Computed values

crystal & symmetry & system & theory & remark & result \\
\hline
Hf6CN & P-31c & Pb substituting for Hf, 1 in 24 & PBEsol & - & energy of substitution 1.95 eV \\
NiTa$_{2}$Se$_{6}$ & - & bromine-for-selenium substitution (Br$_{\mathrm{Se}}$) (site 2 of 3) in a sheet, 1 out of 18 & HSE06 & - & electronic density of states near the Fermi level (within about 0.4 eV) 0.122 states/eV per atom \\
Pd$_{7}$BiTe$_{2}$ (100) & I4/mmm, #139 & d$_{slab}$ = 6.5 Å & r2SCAN & - & surface formation energy 0.68 J/m^2 \\
Ti$_{5}$Pd (100) & Cmmm, #65 & d$_{slab}$ = 4.4 Å & MEAM (force field) & - & surface formation energy 2.64 J/m^2 \\
cesium bromodiiodide & Pnma, #62 & - & HSE06 & - & volume 47.6 A^3/atom \\
AuInTe$_{2}$ & I-42m, #121 & - & HSE06 & - & theoretical VBM–CBM gap 1.82 eV \\
SbSe$_{2}$ & - & tellurium-for-selenium substitution (Te$_{\mathrm{Se}}$) (3-fold site) in a sheet, 1 out of 48 & mBEEF & - & CBM depth below vacuum 4.07 eV \\
Ba$_{2}$Sr$_{2}$P$_{2}$O & I4/mmm, #139 & - & LDA & - & bulk elastic modulus 55 GPa \\
Au$_{5}$In$_{2}$ (100) & C2/c, #15 & d$_{slab}$ = 13.1 Å & HISS & doubtful: it includes the strain energy of another functional's geometry & surface formation energy 0.91 J/m^2 \\
Ti$_{2}$InN & R3m, #160 & neutral interstitial hydrogen (H$_{\mathrm{i}}$), 28 atoms per supercell, pure elements as reference & HSE06 & doubtful: it includes the strain energy of another functional's geometry & formation energy -0.14 eV \\
Li8Pb3 & C2/m & Ge substituting for Pb (14-fold site), 1 in 9 & HSE06 & - & energy of substitution 0.17 eV \\
Ir$_{3}$Co (11-20) & R-3m, #166 & d$_{slab}$ = 6.7 Å & PBEsol & - & electronic density of states near the Fermi level (within about 0.2 eV) 1.386 states/eV per atom; spin polarization around the Fermi energy -9.73 %; highest spin magnetic moment among all atomic sites 1.824 μ_B \\
CaMgNbN$_{3}$ & C2, #5 & - & r2SCAN & - & ΔE$_{f}$ -1.29 eV/atom \\
Ge2Si & P-3m1 & - & revTPSS & - & theoretical widest DOS gap near the Fermi level E$_{F}$ 0.417 eV; theoretical gap between the highest occupied and lowest unoccupied levels 0.417 eV \\
YAgS$_{2}$ (100) & P2/m, #10 & d$_{slab}$ = 6.5 Å & HSE06 & - & surface formation energy 0.33 J/m^2 \\
TiNbPdZn (110) & P4mm, #99 & d$_{slab}$ = 5.9 Å & vdW-DF-cx & - & electronic density of states near the Fermi level (within about 0.2 eV) 0.934 states/eV per atom \\